First-principles data

When the reaction 1/2 S2(g) → S(surface) on 4H-SiC(11-20), clean before adsorbing 7.5 S nm⁻² (1.07 nm² cell) is calculated with r2SCAN+rVV10 (remark: this method missed its lab check on metals), the mean reaction energy (from zero up to this coverage) is -2.19 eV and the mean reaction energy (from 3.7 per nm² up to this coverage) is -2.02 eV.
When the reaction O(surface) + H2S(g) → S(surface) + H2O(g) on initially bare tetragonal SrTiO3(001), SrO-ended, after replacing 14.9 O per nm² by S (1.21 nm² cell) is calculated with r2SCAN+rVV10 (remark: not checked against measurements; a rebuilt layer, which a real surface needn't reach; the slab may be too thin), the mean reaction energy (from zero up to this coverage) is 0.37 eV and the mean reaction energy (from 9.9 per nm² up to this coverage) is 0.77 eV.